DFT results

formula	system	functional	remark	overall energy of reaction per atom etched [eV]
alpha-AlF₃ (011̄2) slab with one surplus AlF₃ formula unit on the surface	reaction Al* + 3 F* + 3 Zn(C2H5)2(g) → Al(C2H5)3(g) + 3 ZnF(C2H5)(g) at the added Al atom (originally bonded to 5 F), lateral cell area of 1.92 nm²	HSE06-D3(BJ)//r2SCAN+rVV10	r2SCAN+rVV10 missed its lab check on which materials etch	5.41
HfF₄(100)	reaction Hf* + 4 F* + 2 Hhfac(g) → Hf vacancy + HfF2(hfac)2(g) + 2 HF(g) at a top Hf atom (originally bonded to 6 F), lateral cell area of 1.52 nm²	RPBE//r2SCAN+rVV10	r2SCAN+rVV10 missed its lab check on which materials etch	1.13